First-principles data

crystal & symmetry & case & functional & result \\
\hline
W$_2$NiP$_3$ & C2/m & - & rev-vdW-DF2 & density of states within about 0.4 eV of the Fermi level 0.442 states/eV per atom \\
Ca$_2$Pd$_4$AlGe$_3$ & P$\bar{4}$m2 & Pb atom occupying an Al lattice site, substitution level 1/4 & HSEsol & density of states within about 0.4 eV of the Fermi level 0.389 states/eV per atom \\
Cr$_2$Pd$_3$Pt$_3$ & Fmmm & - & r²SCAN & density of states within about 0.4 eV of the Fermi level 1.159 states/eV per atom; spin polarisation near the Fermi level 43.50 %; shear modulus (Hill average) 78.55 GPa; Young's modulus (Hill average) 207.8 GPa; largest spin moment on one atom 3.279 μB; energy of mixing from CrPt3 and CrPd3 in the Pm-3m structure -14.85 meV/atom \\
Hf15Te10Br2 & Cm & far pair & r2SCAN+rVV10 & density of states within about 0.4 eV of the Fermi level 0.486 states/eV per atom \\